CuAl (P4/mmm, tetragonal); LDA; density of states within about 0.2 eV of the Fermi level 0.292 states/eV per atom; mean Fermi velocity 9.219 10⁵ m/s
ZnAgLa (P-6m2, hexagonal), uniaxial strain ∥ [11-20]: +1%; RPBE; density of states within about 0.2 eV of the Fermi level 0.794 states/eV per atom; energy relative to the unstrained cell 0.355 meV/atom; uniaxial stress, positive in tension 0.580 GPa
Nb2CN (P4/mmm), +4.5% uniaxial strain along [100]; LDA; density of states within about 0.2 eV of the Fermi level 0.463 states/eV per atom; mean Fermi velocity 7.574 10⁵ m/s
SiGe (I-4m2, tetragonal); PBEsol+SOC; density of states within about 0.2 eV of the Fermi level 0.359 states/eV per atom